compound & space group & functional & remark & heat of formation [eV/atom] \\
\hline
ScSbO4 & P21/c & RPA@r2SCAN & - & -2.6 \\
monoclinic Ga$_{4}$Ba$_{2}$Se$_{3}$STe$_{4}$ & Pm & r2SCAN & - & -1.1 \\
rhombohedral Cu$_{3}$Ag$_{2}$Ge & R$\bar{3}$m & SG4 & - & 0.0 \\
rhombohedral ZnMg$_{3}$S$_{4}$ & R$\bar{3}$m & PBEsol+D3(BJ) & - & -1.5 \\
Cs2RbWO3F3 & R3 & r2SCAN & - & -2.8 \\
hexagonal Ga$_{3}$AlO$_{4}$F$_{4}$ & P$\bar{6}$m2 & PBEsol & - & -2.4 \\
trigonal MoTiS$_{3}$Se & P3m1 & SevenNet-0 (machine-learned potential) & doubtful: it includes the strain energy of another functional's geometry & -1.0 \\
monoclinic InAl$_{3}$GaBAs$_{6}$ & Cm & r2SCAN & - & -0.3 \\
orthorhombic Ga$_{4}$PSb$_{3}$ & Amm2 & AM05 & doubtful: it includes the strain energy of another functional's geometry & -0.2 \\
monoclinic In$_{6}$As$_{2}$PSb$_{3}$ & C2/m & PET-MAD-S 1.6 (machine-learned potential) & - & -0.1 \\
trigonal CuCd$_{2}$Pt$_{3}$ & P$\bar{3}$m1 & HSE06 & - & -0.2 \\
cubic BiAuSrBa & F$\bar{4}$3m & HSE06 & - & -0.9 \\
Mo3Cu & Pm-3n & mBEEF & - & 0.2 \\
AgLaCu & P4/nmm & PBEsol & - & -0.1 \\
orthorhombic Al$_{4}$N$_{3}$As & Pmm2 & r2SCAN & - & -1.1 \\
Na2In2OSe3 & C2 & r2SCAN & - & -1.2 \\
cubic TaW$_{3}$ & Pm$\bar{3}$n & PBEsol & - & 0.1 \\
cubic Zn$_{2}$Ge & Fm$\bar{3}$m & WC & - & 0.2 \\
BaSrNi2Si2 & P4mm & rev-vdW-DF2 & - & -0.5 \\
orthorhombic YScN$_{2}$ & Pmm2 & PBEsol & - & -1.9 \\
hexagonal Ga$_{2}$Hf & P6/mmm & LDA & - & -0.4 \\
SrY2Te4 & P2/m & GAM & - & -1.1 \\
monoclinic GaAl$_{2}$MoSc$_{2}$ & C2/m & optB86b-vdW & doubtful: it includes the strain energy of another functional's geometry & -0.4 \\
hexagonal SrBa$_{5}$B$_{2}$P$_{2}$O$_{6}$ & P$\bar{6}$m2 & MS-PBEl & - & -2.3 \\
rhombohedral GaCuC$_{4}$PN$_{3}$ & R3m & PBEsol & - & 0.5 \\
tetragonal Ru$_{2}$HfSi$_{2}$ & I4/mmm & HSE06 & doubtful: it includes the strain energy of another functional's geometry & -0.9 \\
Nb3TiCN3 & P4mm & r2SCAN & - & -1.2 \\
hexagonal ScYCTe & P$\bar{6}$m2 & HSE06 & - & -1.0 \\
hexagonal InCuSc & P6$_{3}$/mmc & HSE06 & - & -0.4 \\
monoclinic GaAg$_{6}$ & C2/m & LDA & doubtful: it includes the strain energy of another functional's geometry & 0.0 \\
rhombohedral Sn$_{4}$PbS$_{5}$ & R$\bar{3}$m & PET-OMat-S (machine-learned potential) & - & -0.4 \\
monoclinic Sn$_{2}$Pb$_{4}$S$_{2}$Te$_{3}$Se & C2 & r2SCAN & - & -0.5 \\